According to PBEsol, CrMoNi10 [I4/mmm, tetragonal] has an energy of mixing ΔE_mix (reference states: CrNi5 and MoNi5, both in space group P4/mmm) of -5.963 meV atom⁻¹, a Poisson's ratio (Hill) of 0.306, a polycrystalline longitudinal sound velocity of 6.354 km s⁻¹, an isotropic aggregate VS of 3.357 km s⁻¹ and a θD from the mean sound velocity of 505.2 K.